First-principles data

trigonal MoCr$_{2}$TaCN$_{3}$ (P3m1) | PBE | average volume per atom: 9.4 Å³/atom
orthorhombic Mn$_{3}$B (manganese boride) (Cmcm) | MACE-MPA-0 (machine-learned potential) | average volume per atom: 9.5 Å³/atom
orthorhombic KScTi$_{2}$O$_{6}$ (potassium scandium titanium oxide) (Pmm2), at 15 GPa | PBEsol | average volume per atom: 11.1 Å³/atom
InBPAs (R3m), at 5 GPa | PET-OMat-S+D3(BJ) (machine-learned potential) | average volume per atom: 16.5 Å³/atom